First-principles data

Formula & Symmetry & System & Functional & Remark & Charge-state transition level (1+/0) referenced to the VBM [eV] & Charge-state transition level (1+/0) under the CBM [eV] \\
\hline
beta-gallia & C2/m, no. 12 & substitutional Rh impurity at the Ga site, at the 4i position with 6 O nearest neighbours at 2.00 Å on average & r²SCAN with HSE06 band edges & less sure for a partly filled d or f shell; the host's gap may be too narrow & 1.81 & 2.39 \\